{"formula": "HF-induced Si–N bond scission at the SiF2-NH unit of the silicon nitride model ring SiF2NH(SiH2NH) in water", "case": "explicit solvation by 3 further H2O, 1 mol dm⁻³ etchant, by an associative mechanism", "xc": "ωB97M-V/C-PCM//B3LYP-D4", "remark": "this method missed its lab check", "relative Gibbs energy of the pre-reactive complex (25 °C, separated reactants as zero) [kJ mol⁻¹]": 34.2, "relative Gibbs energy of TS1 (Si-F bond forming and H transfer, 25 °C, separated reactants taken as zero) [kJ mol⁻¹]": 37.2, "ΔG of the first intermediate (adduct) vs. separated reactants at 25 °C [kJ mol⁻¹]": 30.0, "free energy of intermediate 2 (an adduct) with respect to the isolated reactants at 25 °C [kJ mol⁻¹]": -73.3, "product-complex free energy at 25 °C, referenced to the free reactants [kJ mol⁻¹]": -134.8}
{"formula": "Si–N bond cleavage in Si(NH2)(OH)2-N(SiH3)2 (a silicon nitride cluster model) by HF2⁻ with NH4⁺ in aqueous solution", "case": "microsolvated by 3 additional H2O, c(preassociated etchant) = 1 mol/L, associative path", "xc": "LC-ωPBE-D3(BJ)/SMD//B3LYP-D4", "remark": "this method missed its lab check", "relative Gibbs energy of the pre-reactive complex (25 °C, separated reactants as zero) [kJ mol⁻¹]": 2.3, "activation free energy from the separated reactants to the first transition state (Si–F bond formation) at 25 °C [kJ mol⁻¹]": 22.9, "ΔG of the first intermediate (adduct) vs. separated reactants at 25 °C [kJ mol⁻¹]": -19.3, "G_rel(TS2) at 25 °C (Si–F bond making, isolated reactants = 0) [kJ mol⁻¹]": 20.1, "free energy of intermediate 2 (an adduct) with respect to the isolated reactants at 25 °C [kJ mol⁻¹]": -17.6, "TS3 free energy referenced to the free reactants (H transfer, 25 °C) [kJ mol⁻¹]": 1.9}
{"formula": "aqueous cleavage of the Ge-Ge bond of GeH2-Ge on an edge of a ten-atom cage cut from germanium and capped with H, as on a (100) face (a cluster model of germanium) by F⁻", "case": "3 additional explicit water molecules, 1 M etchant, direct pathway without adduct formation", "xc": "ωB97M-V/C-PCM//B3LYP-D4", "remark": "this method missed its lab check", "relative Gibbs energy of the pre-reactive complex (25 °C, separated reactants as zero) [kJ mol⁻¹]": 48.4, "free energy of the first intermediate with respect to the isolated reactants, bond cleaved and a new group attached to the central atom, 25 °C [kJ mol⁻¹]": 118.1, "second-intermediate free energy referenced to the free reactants (bond broken, entering group bonded to the centre, 25 °C) [kJ mol⁻¹]": 125.4, "Gibbs energy of the third activated complex (breaking of the Ge-F bond and transfer of H) minus that of the separated reactants at 25 °C [kJ mol⁻¹]": 150.9, "product-complex free energy at 25 °C, referenced to the free reactants [kJ mol⁻¹]": 90.4}
{"formula": "the aqueous oxidation of the Si-H bond of SiH-H on an edge of a ten-atom cage cut from silicon and capped with H, as on a (100) face (a cluster model of silicon) by peracetic acid with HF", "case": "3 further explicit waters, etchant at 1 mol/L, its parts already together, one-step oxidation", "xc": "ωB97M-V/SMD//B3LYP-D4", "remark": "this method missed its lab check", "relative Gibbs energy of the pre-reactive complex (25 °C, separated reactants as zero) [kJ mol⁻¹]": 25.6, "free energy barrier from the separated reactants at 25 °C for forming Si–O and H–O bonds and breaking Si–H and O–O bonds with transfer of 4 H [kJ mol⁻¹]": 132.9, "product-complex free energy at 25 °C, referenced to the free reactants [kJ mol⁻¹]": -394.0}
{"formula": "Si-O bond-breaking step in wet etching of SiO2 (modeled by the Si(OH)3-OSi(OH)2F cluster) by liquid water", "case": "associative route in pure H₂O, 3 explicit waters in addition to the reactants", "xc": "PBE0-D3(BJ)/SMD//B3LYP-D4", "remark": "this method missed its lab check", "relative Gibbs energy of the pre-reactive complex (25 °C, separated reactants as zero) [kJ mol⁻¹]": -8.1, "activation free energy from the separated reactants to the first transition state (Si–O bond formation) at 25 °C [kJ mol⁻¹]": 50.2, "ΔG of the first intermediate (adduct) vs. separated reactants at 25 °C [kJ mol⁻¹]": 48.7, "free energy of intermediate 2 (an adduct) with respect to the isolated reactants at 25 °C [kJ mol⁻¹]": 70.0, "product-complex free energy at 25 °C, referenced to the free reactants [kJ mol⁻¹]": 8.0}
{"formula": "OH⁻-mediated Si–O bond breaking with N(CH3)4⁺ participation in the SiO2 model compound Si(OH)F2-OSi(OH)3 in water", "case": "microsolvated by 3 additional H2O, c(preassociated etchant) = 1 mol/L, associative path", "xc": "r2SCAN-D4/SMD//B3LYP-D4", "remark": "this method missed its lab check", "relative Gibbs energy of the pre-reactive complex (25 °C, separated reactants as zero) [kJ mol⁻¹]": -63.8, "ΔG of the first intermediate (adduct) vs. separated reactants at 25 °C [kJ mol⁻¹]": -21.1, "ΔG(separated reactants → TS2) at 25 °C with 2 H transfers in TS2 [kJ mol⁻¹]": -29.0, "free energy of intermediate 2 (an adduct) with respect to the isolated reactants at 25 °C [kJ mol⁻¹]": -84.2, "TS3 free energy vs. free reactants (Si-O bond rupture, 25 °C) [kJ mol⁻¹]": -19.3, "product-complex free energy at 25 °C, referenced to the free reactants [kJ mol⁻¹]": -45.3}
{"formula": "aqueous cleavage of the Si-O bond of Si(C2H5)(CH3)2-OSiH3 (a cluster model of a silylated oxide or low-k film) by F⁻", "case": "explicit solvation by 3 further H2O, 1 mol dm⁻³ etchant, by an associative mechanism", "xc": "LC-ωPBE-D3(BJ)/SMD//B3LYP-D4", "remark": "this method missed its lab check", "relative Gibbs energy of the pre-reactive complex (25 °C, separated reactants as zero) [kJ mol⁻¹]": 40.4, "activation free energy from the separated reactants to the first transition state (Si–F bond formation) at 25 °C [kJ mol⁻¹]": 99.8, "ΔG(INT) vs. separated reactants (adduct, 25 °C) [kJ mol⁻¹]": 89.5, "Gibbs energy at 25 °C of the second transition state, where the silicon–oxygen bond breaks, referenced to infinitely separated reactants [kJ mol⁻¹]": 95.2, "product-complex free energy at 25 °C, referenced to the free reactants [kJ mol⁻¹]": 62.7}
{"formula": "aqueous reaction SiF2NH(SiH2NH)3 (ring cluster model of silicon nitride) + HF2⁻ with Si–N cleavage at SiF2-NH", "case": "explicit solvation by 3 further H2O, 1 mol dm⁻³ etchant, by an associative mechanism", "xc": "ωB97M-V/C-PCM//B3LYP-D4", "remark": "this method missed its lab check", "relative Gibbs energy of the pre-reactive complex (25 °C, separated reactants as zero) [kJ mol⁻¹]": 23.3, "activation free energy from the separated reactants to the first transition state (Si–F bond formation) at 25 °C [kJ mol⁻¹]": 38.9, "ΔG of the first intermediate (adduct) vs. separated reactants at 25 °C [kJ mol⁻¹]": 7.4, "ΔG(separated reactants → TS2) at 25 °C with 2 H transfers in TS2 [kJ mol⁻¹]": 28.3, "free energy of intermediate 2 (an adduct) with respect to the isolated reactants at 25 °C [kJ mol⁻¹]": 7.8, "free energy of adduct intermediate IM3 with respect to the isolated reactants at 25 °C [kJ mol⁻¹]": 5.7}
{"formula": "H3O⁺-mediated Si–O bond hydrolysis in Si(OSiH3)F2–OSiH3 (SiO2 cluster model) in aqueous solution", "case": "with 1 more explicit water and 1 M etchant, adduct-forming associative path", "xc": "PBE0-D3(BJ)/SMD//B3LYP-D4", "remark": "this method missed its lab check; with so few waters the separated reactants lie too high, so the etchant seems too reactive", "relative Gibbs energy of the pre-reactive complex (25 °C, separated reactants as zero) [kJ mol⁻¹]": 39.8, "ΔG of the first intermediate (adduct) vs. separated reactants at 25 °C [kJ mol⁻¹]": 91.4, "relative free energy of the second transition structure (H transfer) at 25 °C, with the sum of the isolated reactants set to zero [kJ mol⁻¹]": 108.0, "free energy of intermediate 2 (an adduct) with respect to the isolated reactants at 25 °C [kJ mol⁻¹]": 92.3, "free energy of adduct intermediate IM3 with respect to the isolated reactants at 25 °C [kJ mol⁻¹]": 92.5, "TS3 free energy referenced to the free reactants (H transfer, 25 °C) [kJ mol⁻¹]": 104.6}
{"formula": "Si–O bond cleavage in Si(OH)3-OAs(OH)2 (a cluster model of As-doped oxide) by H2PO4⁻ in aqueous solution", "case": "explicit solvation by 3 further H2O, 1 mol dm⁻³ etchant, by an associative mechanism", "xc": "LC-ωPBE-D3(BJ)/SMD//B3LYP-D4", "remark": "this method missed its lab check", "relative Gibbs energy of the pre-reactive complex (25 °C, separated reactants as zero) [kJ mol⁻¹]": -0.3, "activation free energy from the separated reactants to the first transition state (Si–O bond formation) at 25 °C [kJ mol⁻¹]": 42.8, "ΔG(INT) vs. separated reactants (adduct, 25 °C) [kJ mol⁻¹]": 29.7, "ΔG‡ of the second TS (Si–O scission with H transfer, 25 °C) measured from the separated reactants [kJ mol⁻¹]": 51.7, "product-complex free energy at 25 °C, referenced to the free reactants [kJ mol⁻¹]": -2.1}
{"formula": "aqueous cleavage of the Si-Si bond of SiHF-Si on an edge of a ten-atom silicon cage capped with H, as on a (100) face (a cluster model of silicon), by F⁻ with NH4⁺", "case": "microsolvated by 3 additional H2O, c(preassociated etchant) = 1 mol/L, associative path", "xc": "ωB97M-V/SMD//B3LYP-D4", "remark": "this method missed its lab check", "relative Gibbs energy of the pre-reactive complex (25 °C, separated reactants as zero) [kJ mol⁻¹]": 6.6, "ΔG of the first intermediate (adduct) vs. separated reactants at 25 °C [kJ mol⁻¹]": 1.2, "second-intermediate free energy referenced to the free reactants (bond broken, entering group bonded to the centre, 25 °C) [kJ mol⁻¹]": 46.5, "INT3 free energy at 25 °C referenced to infinitely separated reactants (after bond scission, with a new group on the reaction center) [kJ mol⁻¹]": 48.4, "fourth transition-state free energy with respect to infinitely separated reactants (hydrogen transfer, 25 °C) [kJ mol⁻¹]": 53.4, "product-complex free energy at 25 °C, referenced to the free reactants [kJ mol⁻¹]": -83.4}
{"formula": "reaction of H3PO4 in water that cleaves the Ti–N bond of Ti(NH2)3–NHTi(NH2)3, a cluster model of N-rich Ti nitride", "case": "explicit solvation by 3 further H2O, 1 mol dm⁻³ etchant, mechanism in which the metal first coordinates the new ligand", "xc": "r2SCAN-D4/SMD//B3LYP-D4", "remark": "this method missed its lab check; includes the metal's uptake of water; the metal may hold too few waters; forms with a further bridge, which can be much lower, were left out", "relative Gibbs energy of the pre-reactive complex (25 °C, separated reactants as zero) [kJ mol⁻¹]": -447.8, "activation free energy from the separated reactants to the first transition state (Ti–O bond formation) at 25 °C [kJ mol⁻¹]": -440.7, "Gibbs energy with respect to the infinitely separated reactants of the intermediate with the bond intact and a new group other than water coordinated to the metal at 25 °C [kJ mol⁻¹]": -512.7, "second-transition-state Gibbs free energy relative to the reactant asymptote, Ti-O forms and Ti-N breaks, 25 °C [kJ mol⁻¹]": -466.5}